DFT results

1. BaPb₃S₄ [P4/mmm, No. 123]: SevenNet-l3i5 (machine-learned potential) lowest optical phonon frequency at Γ (imaginary shown as negative) -69.61 cm^-1
2. CuInSn₆ [R3̄, No. 148], uniaxially strained by -2.4% along [11̄00]: LDA calculated band gap 0.0 eV
3. Mg₂LuSbO₆ [C2/m, No. 12]: HSE06 E_onset (α = 10 μm⁻¹) 5.943 eV, reflectance R at λ = 589 nm 8.760 %, RI at 589 nm 1.841, optical constant k at λ = 589 nm 0.000, RI at 193 nm 2.236, optical constant k at λ = 193 nm 0.376
4. Sr2NiWO6 [I4/m], -1% uniaxial strain along [001]: r²SCAN (remark: doubtful) hole conductivity effective mass (directional harmonic mean) 0.710 m0
5. Nb₃Au₂ [I4/mmm, No. 139], -1% (001) biaxial strain: TM electronic density of states near the Fermi level (within about 0.2 eV) 0.685 states/eV per atom
6. CdGaSbTe [R3m]: PET-OMAD-S (machine-learned potential) cell volume per atom 31 Å³ per atom
7. Ag₁₂NiIn₃ [P4/mmm, No. 123], uniaxial strain ∥ [001]: +2.4%, transverse dimensions constant: r²SCAN avg. NN distance rNN 2.893 angstrom, shortest Ni–X distance (X in the first shell) 2.793 angstrom, first-shell Ni bond distance (max.) 2.953 angstrom
8. GeTe₂ [Pa3̄, No. 205]: PBEsol calculated band gap 0.0 eV [lab value: GeTe2 (phase not stated): optical gap = 0.84 eV (film, annealed at 80 °C, partly crystallised, Tauc plot)]
9. TiZr₂Ru₄Ge₂Si₂ [Immm, No. 71]: HSE06 calculated band gap 0.0 eV
10. Zn₄SiGe₃O₁₂ [Cm, No. 8], +3% (010) biaxial strain: HSE06 calculated band gap 4.7 eV
11. Ir₃Pb₇ [Im3̄m, No. 229]: MS2 calculated band gap 0.0 eV
12. Ti3VC2P2 [P-3m1], +3.6% uniaxial strain along [0001], other dimensions held: MACE-MPA-0 (machine-learned potential) energy difference ΔE with respect to the unstrained lattice 15.62 meV/atom, stress along the uniaxial loading direction (positive for tension) 11.11 GPa
13. NpGa3 [P4/mmm], +0.75% uniaxial strain along [110]: PBEsol (remark: not the ground state) net magnetization 0.0 μ_B/atom
14. Hf4WN4 [I4/m], +2.4% biaxial strain in the (100) plane: OFR2 calculated band gap 0.0 eV
15. NiPtAgCuTi₄ [Pmm2, No. 25]: r²SCAN mass density 8.494 g/cm^3, avg. NN distance rNN 2.678 angstrom, a 3.826 angstrom, cell parameter along the b axis 3.956 angstrom, lattice parameter c 7.964 angstrom, mean bond length between the Ti site and its 12 nearest neighbours 2.801 angstrom
16. Sc₄PdPt₂Ga [R3̄m, No. 166], uniaxially strained by -1.5% along [0001]: HISS electronic density of states near the Fermi level (within about 0.2 eV) 0.453 states/eV per atom
17. CaNiO₂ [P4/mmm, No. 123]: r2SCAN-L (remark: doubtful) net magnetization 0.1 μ_B/atom
18. BaSr₄Mg₄ [I4/mmm, No. 139]: PBEsol (remark: doubtful) electronic density of states near the Fermi level (within about 0.2 eV) 1.101 states/eV per atom
19. BaSrYSbO₆ [I4̄, No. 82]: HSE06 calculated smallest valence-to-conduction band gap at the same k-point 5.725 eV
20. PrRhNiSnSb [P4/nmm, No. 129]: HSE06 calculated band gap 0.0 eV
21. CrPt5P [P4/mmm], spins 120° spiral: PBEsol net magnetization 0.0 μ_B/atom
22. V₅CoSi₂ [P4̄m2, No. 115], uniaxially strained by +1.2% along [110]: MACE-MPA-0 (machine-learned potential) cell volume per atom 12 Å³ per atom
23. In2Se [Fmm2], at 1.5 GPa: HSE06 electronic density of states near the Fermi level (within about 0.2 eV) 0.298 states/eV per atom, average Fermi velocity 8.488 10⁵ m/s
24. Kr [P63/mmc]: HSE06+D3 calculated smallest valence-to-conduction band gap at the same k-point 8.648 eV, hole conductivity effective mass (directional harmonic mean) 3.017 m0 [lab value: Kr (solid, Fm-3m): band gap = 11.7 eV (20 K, optical absorption)]